DFT results

Calculations on O migration by the interstitial mechanism in Mo (space group Im-3m) (at the highest saddle for diffusion in three dimensions, O next to 4 Mo) with r2SCAN meta-GGA yield a lower local-mode energy ħω_⊥ of oxygen transverse to the path (frozen host) of 78 meV and a higher vibrational energy ħω of O perpendicular to the migration path (host atoms fixed) of 87 meV.

With harmonic transition-state theory on r2SCAN+rVV10//rev-vdW-DF2, we obtain for the reaction CH2C(CH2)NH* → CH2C(CH2)N* + H* on Ni-terminated δ-Ni2Si(100) (axes b < a < c) (remark: the same calculation in rev-vdW-DF2 missed its lab check on barriers) a lg(k_fwd/s⁻¹) at 200 °C of 2.2, a lg(k_fwd/s⁻¹) at 300 °C of 4.1, a lg(k_fwd/s⁻¹) at 400 °C of 5.4 and a log10 of the reverse reaction rate per site in s⁻¹ at unit coverages and 300 °C of 4.6.